Calculations on a substrate-free layer, 1.48 nm thick, parallel to the (11-20) plane of Al3 Pd2 in #164 (thickness of 7 atomic planes) with PBEsol on rescaled r2SCAN geometries yield a density of states at the Fermi level of 0.357 states/(eV atom).